{"compound": "BaSrHf2O6", "space_group": "P4/mmm", "method": "HSEsol", "calculated E_g (direct) [eV]": 5.403}
{"compound": "HfTiN", "space_group": "Cmmm", "system": "-1.5% uniaxial strain along [100], other dimensions held", "method": "optB88-vdW", "density of states within about 0.2 eV of the Fermi energy [states/eV per atom]": 0.457, "strain-induced change in total energy [meV per atom]": 3.590, "stress along the uniaxial loading direction (positive for tension) [GPa]": -5.658}
{"compound": "monoclinic SnGeSi10", "space_group": "#8", "method": "MACE-MPA-0 (machine-learned potential)", "cell volume per atom [Å³/atom]": 21.8}
{"compound": "monoclinic ordered In0.25Ga0.5Al0.25P", "space_group": "#6", "system": "+0.5% isotropic strain within the (010) plane", "method": "HSE06@PBE", "calculated VBM–CBM gap [eV]": 1.79}